Simulation summary

We ran TPSS on SiAsS3 [C2/m] and found that its m_h* (harmonic average over directions) is 1.137 m_0 and its median photon energy of the optical transitions is 4.286 eV.